DFT results

| crystal | space group | system | theory | remark | result |
|---|---|---|---|---|---|
| RuPtAl2 | P4/mmm | - | optPBE-vdW | - | density of states within about 0.2 eV of the Fermi level 0.195 states/eV per atom; mean Fermi velocity 6.820 10⁵ m/s; shear modulus (Hill average) 103.3 GPa; Young's modulus (Hill average) 263.8 GPa; elastic constant C11 332.4 GPa; elastic constant C12 128.0 GPa |
| trigonal AsHKNa | P3m1 | - | PET-OMat-S (machine-learned potential) | - | formation energy -0.34 eV per atom |
| orthorhombic Ga₃Ir₃Li₂MgNi₃ | Imm2 | - | AM05 | - | density of states within about 0.4 eV of the Fermi level 0.315 states/eV per atom |
| HgGeS | P3m1 | -1.2% biaxial strain in the (0001) plane | BEEF-vdW | - | calculated band gap 1.54 eV |
| tetragonal CuPdPt₂ | P4/mmm | - | HISS | doubtful | density of states within about 0.4 eV of the Fermi level 0.561 states/eV per atom; energy of mixing from Pd3Cu and Pt3Cu in the Pm-3m structure 17.51 meV/atom |
| cinnabar-type cadmium(II) telluride | - | +2.4% (10-10) biaxial strain | Stillinger-Weber (force field) | - | energy relative to the unstrained cell 4.421 meV/atom; mean in-plane stress, positive in tension 0.926 GPa |
| AgSe2O5 | C2/c | - | r2SCAN+D3(BJ) | - | calculated band gap 0.00 eV |
| monoclinic KRbS₄Sb₂ | C2 | +1.6% (001) biaxial strain | PET-OMat-S+D3(BJ) (machine-learned potential) | without LO-TO splitting | highest zone-center phonon 328 cm⁻¹ |
| rhombohedral Al₄As₄SZn | R3m | +0.8% (0001) biaxial strain | HSE06 | - | calculated smallest direct gap 2.296 eV |
| Pb4PtS4Se | R-3m | - | PBEsol | - | volume 23.6 Å³ per atom |
| trigonal AlAs₂In₂P | P3m1 | - | r2SCAN | - | formation energy -0.45 eV per atom |
| CaAg2In | P4/mmm | - | PET-OMAD-S (machine-learned potential) | - | lowest optical phonon at the zone centre (negative if imaginary) 48.39 cm⁻¹ |